Task: estimate the ωB97M-V/SMD//B3LYP-D4 with no outer waters result for [Ni(S<sub>2</sub>O<sub>3</sub>)(H<sub>2</sub>O)<sub>5</sub>](aq) (octahedral, triplet, ligand bound by 1 S; ligand, in any protonation state: thiosulfate).
Answer: Ni–S(ligand) WBI 0.32, smallest Ni–O(water) Wiberg bond index (WBI) 0.14 and max. WBI(Ni–OH2) 0.17